{"formula": "alpha-Al₂O₃", "case": "magnesium–zirconium complex (MgAl–ZrAl), lowest-energy configuration for each charge state", "xc": "r2SCAN", "remark": "not checked against measurements", "algebraically smallest eigenvalue of Pij, the elastic dipole tensor, in the 0 charge state (positive if the crystal expands) [eV]": 19.9, "intermediate eigenvalue of the elastic dipole tensor in charge state 0 (positive for lattice expansion) [eV]": 23.6, "elastic dipole tensor, max. principal value (q = 0, > 0 for expansion) [eV]": 25.8}
{"formula": "CH₃CH₂OH on Rh(111) in the presence of preadsorbed EtCp (1.9 ligands/nm²)", "case": "simulation cell of 1.57 nm² in the surface plane", "xc": "optB88-vdW//rev-vdW-DF2", "remark": "the same calculation in rev-vdW-DF2 missed its lab check on clean surfaces; the clean surface's cell may differ in width; it binds differently on the clean surface", "change in adsorption energy relative to the clean surface (positive = weaker binding) [eV]": 0.14}
{"formula": "bare anatase-phase TiO₂ (101) substrate", "case": "C atom (bonded to 2 O and C) of intact adsorbed CF3COOH, coverage 0.86 × 10¹⁴ cm⁻²", "xc": "HSE06 ΔSCF on r²SCAN+rVV10 geometries", "remark": "its lab check passed, but had no case like this; less sure, as electrons probably drifted into a level that the hole pulls down", "BE(C 1s) relative to E_vac of the surface prior to adsorption (single-line experimental calibration) [eV]": 295.50}
{"formula": "Ta2AlC", "sg": "P63/mmc", "case": "Sb migration by the vacancy mechanism, on Al's site, paired with a vacancy of Al", "xc": "PBEsol on r²SCAN geometries", "remark": "the same calculation in r2SCAN missed its lab check", "activation energy of diffusion at a fixed vacancy concentration [eV]": 0.29}
{"formula": "low-cristobalite SiO₂(101) carrying 4.9 single (Q³) SiOH groups per 100 Å²", "case": "reaction La-O-H* + ZnEt2 → La-O-ZnEt* + C2H6 (next cycle's ligand exchange; following O-H* + LaCp3 → O-La(C5H5)2* + CpH and then O-La(C5H5)2* + H2O → O-La(C5H5)(OH)* + CpH and then O-La(C5H5)(OH)* + H2O → O-La(OH)2* + CpH; the grafted La is bonded to two O and two OH of the surface), periodic cell with a 1.63 nm² cross section", "xc": "r²SCAN+rVV10", "remark": "includes a rearrangement of the surface; other bonds change too; the starting surface has a lower form", "ΔZPE of adsorption prior to reaction [eV]": 0.07}
{"formula": "fluorinated (111) surface of cubic bixbyite Y₂O₃, 3.1 F atoms/nm²", "case": "reaction Y* + 3 F* + SiI4(g) → Y vacancy + YF2I(g) + SiFI3(g) at a top Y atom (originally bonded to 3 O and 3 F), lateral cell area of 1.94 nm²", "xc": "r²SCAN+rVV10", "remark": "this method missed its lab check on which materials etch", "overall reaction energy, normalized per atom removed [eV]": 8.18}
{"formula": "near-interfacial O_i defect in an a-Al₂O₃/a-InGa₃Zn₂O₈ stack", "case": "0.2 Å into the amorphous Al₂O₃ layer from interface #1, charge-+1 geometry bonded to 1 Ga + 1 O, charge--2 geometry bonded to 2 Ga + 1 Zn", "xc": "TASK", "remark": "one site in one model; a metastable level in HSE06; its depth differs with its charge; the same calculation in HSE06 missed its lab check", "Fermi level above the amorphous InGa₃Zn₂O₈ VBM at which charge states 0 and -1 have equal formation energy [eV]": 1.15, "Fermi level above the amorphous InGa₃Zn₂O₈ VBM at which charge states -1 and -2 have equal formation energy [eV]": 0.94}
{"formula": "amorphous In-Ga-O with In:Ga = 1:2", "case": "O atom (of those within 4 Å) whose 1s level changes most at an O vacancy (charge +2)", "xc": "r2SCAN", "remark": "such values missed their lab check; a learned potential made the glass; some sites include a lasting rearrangement of the glass", "absolute value of C_Q(¹⁷O), averaged over the 6 sites with 2 In + 2 Ga coordination [MHz]": 1.76, "absolute value of C_Q(¹⁷O), averaged over the 16 sites with 1 In + 2 Ga coordination [MHz]": 5.31}
{"formula": "shorted capacitor of wurtzite Al₀.₆₇Sc₀.₃₃N (0001) on Mo(110) and under W(110)", "case": "8 cation planes thick, ordered alloy with zigzag chains of the rarer cation, bcc Mo and bcc W strained to fit the film, abrupt single-domain model, at the top electrode", "xc": "r²SCAN+rVV10", "remark": "this method missed its lab check; includes any change in the interface's bonding", "ΔφBn on switching P from pointing toward the electrode to pointing away from it [eV]": -0.55, "effective charge-screening length l_eff [Å]": -0.022}
{"formula": "(0001) face of ruthenium with 25% of its hcp hollows filled by oxygen in a 2×2 superstructure", "case": "C atom (in a molecule with no bond to the surface; bonded to 3 H and Si; C-Si 1.86 Å; one of 2 alike) of intact adsorbed SiMe3(OEt), coverage 0.99 × 10¹⁴ cm⁻²", "xc": "r²SCAN ΔSCF on r²SCAN+rVV10 geometries", "remark": "not checked against measurements; the hole is probably overscreened in this small cell", "core-level C 1s binding-energy shift (relative to C bonded to 3 H and Si in gaseous SiMe3(OEt), after adding the adsorbate-free surface's work function) [eV]": -0.14, "final-state (screening) part of the C 1s shift (relative to C bonded to 3 H and Si in gaseous SiMe3(OEt), after adding the adsorbate-free surface's work function) [eV]": -1.28}
{"formula": "Si(100)-(2×1) with a monolayer of hydrogen (one H on every dimerized Si)", "case": "reaction Si-H* + Al(OiPr)3 → Si-Al(OiPr)2* + iPrOH (ligand exchange on a hydrogen-ended surface), periodic cell with a 1.18 nm² cross section", "xc": "rev-vdW-DF2//r²SCAN+rVV10", "remark": "not checked against measurements", "reactant adsorption energy (negative if bound) [eV]": -0.77, "ΔE_rxn (separated reactants → separated products) [eV]": 0.44, "energy of the adsorbed products relative to the separated reactants, prior to desorption [eV]": -0.72, "volatile by-product desorption energy [eV]": 1.16}
{"formula": "clean β-Si₃N₄(0001) surface", "case": "C atom (in C4H9Si; bonded to 2 H and Si, and to Si of the surface; one of 3 alike) of reacted SiMe4 (split into C4H9Si (on Si) and 3 × H (on N)), coverage 0.67 × 10¹⁴ cm⁻²", "xc": "r²SCAN+rVV10", "remark": "the surface is metastable, as it has a lower form; other products may be lower", "min. C-H bond distance [Å]": 1.09, "max. C-H bond distance [Å]": 1.10, "interatomic distance between bonded C and Si atoms [Å]": 1.92, "C(adsorbate)-Si(surface) bond distance [Å]": 1.86, "z − z(top heavy atom of the adsorbate-free surface) [Å]": 1.4}
{"formula": "adsorbed Al(CH₃)₂ on the aluminum-terminated (100) surface of RuAl already bearing 1.9 PF₃ per square nanometer", "case": "simulation cell of 1.07 nm² in the surface plane", "xc": "rev-vdW-DF2", "remark": "this method missed its lab check on clean surfaces", "ΔEf (vs. Al(s), CH₄(g), H₂(g)) [eV]": 0.37, "change in adsorption energy relative to the clean surface (positive = weaker binding) [eV]": -0.48}
{"formula": "H-saturated 3C-SiC(001) (2×1) surface", "case": "reaction NH2(g) + H* → NH3(g) (abstraction by a radical) at a surface Si atom, 1.52 nm² slab cell", "xc": "r²SCAN+rVV10", "remark": "an electron probably moves on adsorption; other bonds change too; the surface has already gained unpaired spins", "difference in zero-point energy between the transition state and the adsorbed state [eV]": -0.24, "zero-point vibrational energy (ZPVE) correction to the adsorption energy of the reactant before it reacts [eV]": 0.27}
{"formula": "interstitial O near the interface of amorphous SiO2 on amorphous InGaZnO4", "case": "4.7 Å into the amorphous InGaZnO4 from interface 1, bonded to 1 In + 1 O + 1 Zn at charge +2, bonded to 1 Ga + 1 In + 1 Zn at charge -2", "xc": "HSE06", "remark": "one site in one model; a metastable level; the glass itself may hold the carrier; not converged with the cell's size; this method missed its lab check; includes rebonding", "total mass-weighted displacement, 0/-1 [amu^½ Å]": 17.9}
{"formula": "amorphous In-Ga-Zn-O (In:Ga:Zn = 3:2:1)", "case": "O atom (of those within 4 Å) whose 1s level changes most at an O vacancy holding one H (charge +1)", "xc": "LAK on r²SCAN geometries", "remark": "such values missed their lab check; a learned potential made the glass; some sites include a lasting rearrangement of the glass", "absolute value of C_Q(¹⁷O), averaged over the 5 sites with 3 In + 1 Ga coordination [MHz]": 2.36, "absolute value of C_Q(¹⁷O), averaged over the 3 sites with 1 In + 2 Ga coordination [MHz]": 4.36, "¹⁷O NQCC magnitude abs(C_Q), averaged over the 3 sites where it is bonded to 1 In, 2 Ga and 1 Zn [MHz]": 2.09}